Computed values

1. borophosphosilicate glass with three B and two P to 14 Si (modelled as Si28B6P4O75), reaction Si-O + H2 → Si-H + H-O of one molecule with one Si-O bond, at one 1.62 Å bond picked for a low product, with the attacked Si bonded to 4 O, and the leaving O to 1 B and 1 Si at an angle of 121° to the bond: r2SCAN on r2SCAN+rVV10 geometries (remark: not checked against measurements; the glass is a bond-switching model; other bonds change too; includes a lasting rearrangement of the glass) pre-reactive complex energy relative to the separated reactants (free molecule and empty glass) 0.17 eV
2. a-SiBCN containing 8 at.% H (Si28B24N54C8H10 cell), reaction B-C + H2O → B-OH + H-C of one molecule with one B-C bond, for one 1.59 Å bond between the attacked B (bound to 2 N, 1 C) and the leaving C (bound to 3 B, 1 Si, at 99°, 116° and 126° to the bond), selected for a low-energy transition state: r2SCAN on r2SCAN+rVV10 geometries (remark: not checked against measurements; the glass is a bond-switching model; this glass's gap and easiest reactions may be those of defects) pre-reactive complex energy relative to the separated reactants (free molecule and empty glass) -0.86 eV
3. amorphous hydrogenated silicon carbonitride (a-SiCN:H) containing 39 at.% hydrogen (Si36N22C28H54 model), reaction Si-CH3 + HBr → Si-Br + CH4 of one molecule with one Si-CH3 bond, for one 1.87 Å Si–C bond selected for low transition-state energy, attacked Si coordinated by 1 N and 3 C, leaving C by 3 H and 1 Si, at 111°, 111° and 112° to the breaking bond: rev-vdW-DF2 on r2SCAN+rVV10 geometries (remark: not checked against measurements; the glass is a bond-switching model) pre-reactive complex energy relative to the separated reactants (free molecule and empty glass) -0.25 eV
4. organosilicate glass (SiCOH) in porous form (methyl:Si = 2:3, cell formula Si27C18O45H54), reaction Si-CH3 + H2O → Si-OH + CH4 of one molecule with one Si-CH3 bond, site selected as typical, Si–C distance 1.84 Å, first shell of 3 O and 1 C for the attacked Si, 3 H and 1 Si for the leaving C, Si–C–neighbor angles 111°, 111°, 111°: PBE0-D3(BJ) on r2SCAN+rVV10 geometries (remark: not checked against measurements; the glass is a bond-switching model) pre-reactive complex energy relative to the separated reactants (free molecule and empty glass) -0.41 eV
5. SiO2 glass, reaction Si-O + H2 → Si-H + H-O of one molecule with one Si-O bond, site selected as typical, Si–O distance 1.62 Å, first shell of 4 O for the attacked Si and 2 Si for the leaving O, Si–O–Si = 139°: r2SCAN on r2SCAN+rVV10 geometries (remark: not checked against measurements; a learned potential made the glass) pre-reactive complex energy relative to the separated reactants (free molecule and empty glass) 0.04 eV
6. hydrogenated amorphous SiC with 42 atomic percent hydrogen (simulated as Si40C44H60), reaction Si-CH3 + NH3 → Si-NH2 + CH4 of one molecule with one Si-CH3 bond, at a representative 1.88 Å Si–C bond, with the attacked Si coordinated by 4 C, and the leaving C by 3 H and 1 Si at 106°, 108° and 120° to that bond: PBE0-D3(BJ) on r2SCAN+rVV10 geometries (remark: not checked against measurements; the glass is a bond-switching model) pre-reactive complex energy relative to the separated reactants (free molecule and empty glass) -0.04 eV
7. amorphous organosilicate dielectric (SiCOH) containing one -CH3 group per silicon atom (simulated as Si22C22O33H66), reaction Si-O + H2 → Si-H + H-O of one molecule with one Si-O bond, a single typical 1.63 Å bond between the attacked Si (bound to 3 O, 1 C) and the leaving O (bound to 2 Si, bond angle 148°): PBE0-D3(BJ) on r2SCAN+rVV10 geometries (remark: not checked against measurements; the glass is a bond-switching model) pre-reactive complex energy relative to the separated reactants (free molecule and empty glass) -0.01 eV
8. amorphous Si44N62H26 (a model of SiN:H at 20 at.% H concentration), reaction Si-N + NH3 → Si-NH2 + H-N of one molecule with one Si-N bond, for a single 1.78 Å bond selected for its low transition-state energy, attacked Si coordinated by 1 H and 3 N, leaving N by 3 Si at 107° and 120° to that bond: rev-vdW-DF2 on r2SCAN+rVV10 geometries (remark: not checked against measurements; the glass is a bond-switching model) pre-reactive complex energy relative to the separated reactants (free molecule and empty glass) 0.27 eV
9. F-doped silicon oxide (SiOF) with 7 at.% F (amorphous Si36F8O68 model), reaction Si-O + HCl → Si-Cl + H-O of one molecule with one Si-O bond, a single typical 1.6 Å bond between the attacked Si (bound to 3 O, 1 F) and the leaving O (bound to 2 Si, bond angle 136°): r2SCAN+rVV10 (remark: not checked against measurements; the glass is a bond-switching model) pre-reactive complex energy relative to the separated reactants (free molecule and empty glass) 0.81 eV